Simulation summary

a-Si$_{3}$N$_{4}$ surface bearing 4.3 NH$_{2}$ groups and 4.3 NH groups per nm², bis(cyclopentadienyl)ruthenium adsorbed on a full inhibitor layer of acetic acid (bound by AcOH + NH2* → C2H3O2* + NH3; 4.3 per nm²), 1.16 nm² supercell, gas pressure 10 Pa
functional: transition-state theory on r2SCAN+rVV10
remark: not checked against measurements; one patch of a glass that a learned potential made; the slab has a lower form; with estimated vibrations
base-10 logarithm of the equilibrium fractional coverage of the intact adsorbate at 250 °C, without reactions: -5.9

α-cristobalite SiO2(101) with 4.9 NH2 per nm², (dimethylamino)trimethylsilane adsorbed, 1.63 nm² cell, gas at 10 Pa
functional: transition-state theory on r2SCAN+rVV10
remark: not checked against measurements; the slab has a lower form; the surface is metastable, as it has a lower form
base-10 logarithm of the equilibrium fractional coverage of the intact adsorbate at 250 °C, without reactions: -7.5

amorphous Al2O3 with 7.2 OH per nm², MoO2Br2 adsorbed on a full inhibitor layer of acetic acid (bound by AcOH + OH* → C2H3O2* + H2O; 5.4 per nm²), 1.11 nm² cell, gas at 10 Pa
functional: transition-state theory on r2SCAN+rVV10
remark: not checked against measurements; one patch of a glass that a learned potential made; the reference layer relaxed to a lower form; the slab has a lower form; with estimated vibrations
base-10 logarithm of the equilibrium fractional coverage of the intact adsorbate at 400 °C, without reactions: -6.4

clean Ru(0001), HfI4 adsorbed on a full inhibitor layer of butanal (bound by butanal → C4H7O* + ½ H2; 3.8 per nm²), 1.57 nm² supercell, gas pressure 10 Pa
functional: transition-state theory on rev-vdW-DF2//r2SCAN+rVV10
remark: not checked against measurements; it binds more strongly between the inhibitors; with estimated vibrations
base-10 logarithm of the equilibrium fractional coverage of the intact adsorbate at 250 °C, without reactions: -9.7

clean W(110), (cyclopentadienyl)tris(dimethylamido)hafnium adsorbed on a full inhibitor layer of ethanethiol (bound by EtSH → C2H5S* + ½ H2; 6.1 per nm²), less one molecule per cell,, 1.48 nm² supercell, gas pressure 10 Pa
functional: transition-state theory on r2SCAN+rVV10
remark: not checked against measurements; with estimated vibrations
base-10 logarithm of the equilibrium fractional coverage of the intact adsorbate at 250 °C, without reactions: -10.3

clean TiN(100), MoCl5 adsorbed on a full inhibitor layer of butylamine (bound by BuNH2 → C4H10N* + ½ H2; 5.6 per nm²), 1.78 nm² supercell, gas pressure 10 Pa
functional: transition-state theory on optB88-vdW//r2SCAN+rVV10
remark: not checked against measurements; the adsorbed precursor is ionized, so this holds only at about one per cell; with estimated vibrations
base-10 logarithm of the equilibrium fractional coverage of the intact adsorbate at 400 °C, without reactions: -2.7

clean Cu(111), tetrakis(ethylmethylamido)hafnium adsorbed on a full inhibitor layer of ethanol (bound by EtOH → C2H5O* + ½ H2; 4.7 per nm²), 1.48 nm² supercell, gas pressure 10 Pa
functional: transition-state theory on rev-vdW-DF2//r2SCAN+rVV10
remark: not checked against measurements; with estimated vibrations
base-10 logarithm of the equilibrium fractional coverage of the intact adsorbate at 250 °C, without reactions: -11.4

amorphous HfO$_{2}$ with 6.7×10¹⁴ OH/cm², tetrakis(ethylmethylamido)hafnium adsorbed on a full inhibitor layer of butylphosphonic acid (bound by BuPO3H2 + OH* → PC4H10O3* + H2O; 3.3 per nm²), 1.19 nm² supercell, gas pressure 10 Pa
functional: transition-state theory on ωB97M-V//r2SCAN+rVV10
remark: not checked against measurements; one patch of a glass that a learned potential made; with estimated vibrations
base-10 logarithm of the equilibrium fractional coverage of the intact adsorbate at 250 °C, without reactions: -8.8